| crystal | symmetry | system | theory | remark | result |
|---|---|---|---|---|---|
| CLaN3Th3 | No. 221 | (100) slab | r²SCAN | on the Th2CN side of (100), next to Th | E_a(H2(g) dissociative adsorption, r2SCAN) 0.09 eV; dissociation barrier of adsorbed H2 (r2SCAN) 0.19 eV; transition-state energy E_TS for dissociative adsorption of H2 (r²SCAN) 0.09 eV |
| BaMnO2 | No. 152 | (01-12) slab | r²SCAN | on (01−12), next to Ba and Mn | E_a(H2(g) dissociative adsorption, r2SCAN) 0.84 eV |
| LaMnO6SbSr | No. 7 | (010) slab | r²SCAN | on (010), next to Mn and O | E_a(H2(g) dissociative adsorption, r2SCAN) 0.77 eV; transition-state energy E_TS for dissociative adsorption of H2 (r²SCAN) 0.77 eV |
| CoHo3I3 | No. 11 | (001) slab | r²SCAN | on (001), next to Ho | E_a(H2(g) dissociative adsorption, r2SCAN) 0.69 eV |
| AuCu3-type Ga3Ho | - | (211) slab | r²SCAN | on (211), next to Ga and Ho | E_a(H2(g) dissociative adsorption, r2SCAN) 0.53 eV; dissociation barrier of adsorbed H2 (r2SCAN) 0.79 eV; transition-state energy E_TS for dissociative adsorption of H2 (r²SCAN) 0.53 eV; final-state energy for H2 dissociation onto adjacent sites (r2SCAN) -0.02 eV |
| GaPtYbZn | No. 62 | (001) slab | r²SCAN | on (001), nearest to Ga and Yb | E_a(H2(g) dissociative adsorption, r2SCAN) 0.18 eV; dissociation barrier of adsorbed H2 (r2SCAN) 0.29 eV; transition-state energy E_TS for dissociative adsorption of H2 (r²SCAN) 0.18 eV |
| NiSbSi4TeZr2 | No. 129 | (001) slab | r²SCAN | on (001), next to Te and Zr | E_a(H2(g) dissociative adsorption, r2SCAN) 2.06 eV; transition-state energy E_TS for dissociative adsorption of H2 (r²SCAN) 2.06 eV |
| InNa5O4 | No. 59 | (101) slab | r²SCAN | on (101), with the saddle 0.15 eV below the gas | E_a(H2(g) dissociative adsorption, r2SCAN) 0 eV |
| GaMn2O8RhZn2 | No. 96 | (100) slab | r²SCAN | on (100), with the saddle 0.24 eV below the gas | E_a(H2(g) dissociative adsorption, r2SCAN) 0 eV |
| As7Mo2Os | No. 139 | (112) slab | the study of a molecule's splitting in DFT (r2SCAN, on a path from the gas that only a learned potential relaxed) | on (112) | E_a(H2(g) dissociative adsorption, r2SCAN) 0 eV |
| Ge7HfSe7Y13 | No. 146 | (3-1-24) slab | r²SCAN | on the first side of (3−1−24), with the saddle 0.08 eV below the gas | E_a(H2(g) dissociative adsorption, r2SCAN) 0 eV |
| half-Heusler CoSbTi | - | (110) slab | r²SCAN | on (110), with the saddle 0.50 eV below the gas | E_a(H2(g) dissociative adsorption, r2SCAN) 0 eV |
| Y2O3 | R-3c | (01-12) surface | r²SCAN | on (01−12), nearest to O | E_a(H2(g) dissociative adsorption, r2SCAN) 0.13 eV; dissociation barrier of adsorbed H2 (r2SCAN) 0.29 eV; transition-state energy E_TS for dissociative adsorption of H2 (r²SCAN) 0.13 eV |
| LaSbTe2Th2 | No. 164 | (01-12) slab | r²SCAN | on (01−12), next to Th | E_a(H2(g) dissociative adsorption, r2SCAN) 0.35 eV; dissociation barrier of adsorbed H2 (r2SCAN) 0.55 eV; transition-state energy E_TS for dissociative adsorption of H2 (r²SCAN) 0.35 eV; final-state energy for H2 dissociation onto adjacent sites (r2SCAN) -0.17 eV |
| BaCdOTe | No. 160 | (11-20) slab | r²SCAN | on (11−20), next to Ba and O | E_a(H2(g) dissociative adsorption, r2SCAN) 0.52 eV; dissociation barrier of adsorbed H2 (r2SCAN) 0.59 eV; transition-state energy E_TS for dissociative adsorption of H2 (r²SCAN) 0.52 eV |
| MgNOSe3Y3 | No. 11 | (112) slab | r²SCAN | on (112), next to N and Y | E_a(H2(g) dissociative adsorption, r2SCAN) 0.04 eV; dissociation barrier of adsorbed H2 (r2SCAN) 0.20 eV; transition-state energy E_TS for dissociative adsorption of H2 (r²SCAN) 0.04 eV; final-state energy for H2 dissociation onto adjacent sites (r2SCAN) -0.64 eV |
| Cu2NiSb2Zn | No. 24 | (012) slab | r²SCAN | on (012), next to Cu and Ni | E_a(H2(g) dissociative adsorption, r2SCAN) 0.07 eV; dissociation barrier of adsorbed H2 (r2SCAN) 0.18 eV; transition-state energy E_TS for dissociative adsorption of H2 (r²SCAN) 0.07 eV |
| In2Nb6P3S6 | No. 189 | (0001) slab | r²SCAN | on (0001), next to In and S | E_a(H2(g) dissociative adsorption, r2SCAN) 1.91 eV; transition-state energy E_TS for dissociative adsorption of H2 (r²SCAN) 1.91 eV |
| Ni3Ga3Al | R3m | (01-15) surface | r²SCAN | on the first side of (01−15), nearest to Ni | E_a(H2(g) dissociative adsorption, r2SCAN) 0.05 eV |
| GaNbO2 | No. 187 | (0001) slab | r²SCAN | on (0001), next to Ga and O | E_a(H2(g) dissociative adsorption, r2SCAN) 0.72 eV; transition-state energy E_TS for dissociative adsorption of H2 (r²SCAN) 0.72 eV; final-state energy for H2 dissociation onto adjacent sites (r2SCAN) 0.64 eV |
| BrMg3NOSe3Y2 | No. 11 | (11-3) slab | r²SCAN | on (11−3), next to N and Y | E_a(H2(g) dissociative adsorption, r2SCAN) 0.11 eV; dissociation barrier of adsorbed H2 (r2SCAN) 0.24 eV; transition-state energy E_TS for dissociative adsorption of H2 (r²SCAN) 0.11 eV; final-state energy for H2 dissociation onto adjacent sites (r2SCAN) -0.48 eV |
| B6Bi4Hf12Pb5 | No. 189 | (0001) slab | r²SCAN | on (0001), next to Bi and Pb | E_a(H2(g) dissociative adsorption, r2SCAN) 1.74 eV; transition-state energy E_TS for dissociative adsorption of H2 (r²SCAN) 1.74 eV; final-state energy for H2 dissociation onto adjacent sites (r2SCAN) 1.46 eV |
| Hg7Mg8Ti | No. 123 | (114) slab | r²SCAN | on (114), with the saddle 0.31 eV below the gas | E_a(H2(g) dissociative adsorption, r2SCAN) 0 eV |
| O2SrZn | No. 62 | (101) slab | r²SCAN | on (101), next to O and Sr | E_a(H2(g) dissociative adsorption, r2SCAN) 0.25 eV; dissociation barrier of adsorbed H2 (r2SCAN) 0.35 eV; transition-state energy E_TS for dissociative adsorption of H2 (r²SCAN) 0.25 eV; final-state energy for H2 dissociation onto adjacent sites (r2SCAN) 0.19 eV |